{"formula": "TeI2", "sg": "P42/mnm", "xc": "rev-vdW-DF2", "harmonic mean of the directional hole effective masses [m_e]": 0.475}